Task: estimate the transition-state theory on r2SCAN+rVV10 (no better than guessing on published processes) result for the initial uptake of (benzene)(1,3-cyclohexadiene)ruthenium after the inhibitor aniline (100 Pa; a layer with a one-molecule gap in each cell wherever it stays) on bare Ru(0001) versus methylated amorphous SiO2 (a model of SiOCH), with 2.8 Si-CH3 and 1.4 OH per nm² (precursor at 10 Pa) (remark: this method missed its lab check on sticking probabilities; first steps on ideal surfaces, not a film's selectivity; one patch of a glass that a learned potential made; the limits are for a further step that takes 1 s or no time; the slab may have a lower form; this approach missed its lab check on selectivity; uptake on Ru(0001) may be too high; uptake on SiOCH is rough).
Answer: log10 uptake-rate ratio, Ru(0001) over SiOCH, at 150 °C (lower bound) 9.9, log10 uptake-rate ratio, Ru(0001) over SiOCH, at 250 °C (lower bound) 9.2, log10 uptake-rate ratio, Ru(0001) over SiOCH, at 350 °C (lower bound) 8.8, maximum log10 ratio of uptake rates, Ru(0001) over SiOCH, at 150 °C (upper bound) 12.4, maximum log10 ratio of uptake rates, Ru(0001) over SiOCH, at 250 °C (upper bound) 13.8 and maximum log10 ratio of uptake rates, Ru(0001) over SiOCH, at 350 °C (upper bound) 14.7